First-principles data

| compound | symmetry | method | result |
|---|---|---|---|
| Sr2Rh4ZnGe3 | P-4m2, tetragonal | r²SCAN | ε2 at 3 eV excluding the intraband (Drude) term 8.9; ε2 at 5 eV excluding the intraband (Drude) term 4.7 |
| EuAgP | P63/mmc, hexagonal | r²SCAN | solar-weighted absorptance of an optically thick sample 64 %; visible light transmittance of a 10 nm film 34 %; energy width ΔE of the hyperbolic window 0.00 eV; ⟨ε2^inter⟩ (800–2500 nm) 7.8 |